Simulation summary

Formula	Symmetry	Case	Theory	Remark	Result
MgCdZn4O6	Cm	-	DFT (PBE)	-	lowest q = 0 optical phonon frequency ν_opt (minus sign if imaginary) 86.39 cm-1
antifluorite Li₂S(110) surface	-	t_film = 4.0 Å	WC	doubtful: it includes the strain energy of another functional's geometry	surface energy σ 0.58 J m⁻²